Formula  System  Method  Remark  E_des of the etch product [eV]
α-AlF3(01-12) at its sixfold site  reaction Al(N2H4)2* + 3 F* → Al vacancy + AlF3(N2H4)2(g) at a top Al atom (originally bonded to 6 F), 1.92 nm² cell  ωB97M-V//r2SCAN+rVV10  not checked against measurements; a state may be metastable  5.17